Simulation summary

a-InGaZnO4 at a low density of 4.75 g/cm³, O atom (bonded to 1 In and 2 Ga at 1.81 to 2.21 Å), pristine structure from quench run 1 by LAK on r²SCAN geometries (remark: such values missed their lab check; a learned potential made the glass) → ¹⁷O quadrupole coupling constant (C_Q) 4.75 MHz
Mo (Im-3m), Ge on Mo's site at the top of the slip by 1/2[11-1] on (112) by PBEsol on r²SCAN geometries (remark: not checked against measurements) → E_seg at the site nearest the fault plane, negative for binding -0.810 eV
low quartz (silicon(IV) oxide), complex of a B-on-Si substitution and a S-on-O substitution (B_Si–S_O), charge 0, C1 symmetry, local vibrational mode: the 3rd highest of 4, in a phonon gap by HSE06 at r²SCAN's lattice (remark: its lab check passed, but had no case like this) → harmonic vibrational frequency 950 1/cm
a free-standing (111) film of 5 cation layers cut from polar orthorhombic (Pca21) HfO2, polar axis c, with 1 × (F⁻ added on the positive face and H⁺ added on the negative face) per 45 Å² cell by r²SCAN+rVV10 (remark: not checked against measurements) → polar displacement at the film center normalized to the bulk value (along the bulk polar direction) 102 %, abs. IP polar displacement, cations vs. anions, film center 0.233 angstrom, out-of-plane cation displacement relative to the anions at the slab centre (towards the positive face) 0.180 angstrom